Calculated properties

Task: estimate the r²SCAN+rVV10 result for the (001) surface of SnXe7I8F56 (C2/m) (remark: perhaps lowered by a distortion).
Answer: surface energy σ 0.16 J/m^2

Q: What does the study of doping limits (r²SCAN, against HSE06's band edges) give for Al2O4Zn spinel?
A: The n-type doping limit (E_CBM − EF) is 0.60 eV and the p-type pinning energy relative to the VBM is 1.81 eV.

Q: What does DFT-HSE06 give for Ba2Bi2O5 (P21/c)?
A: The calculated energy gap is 2.81 eV.

Task: estimate the DFT-r2SCAN result for Cl4GdNa (P-1).
Answer: mean atomic volume 25.7 Å^3/atom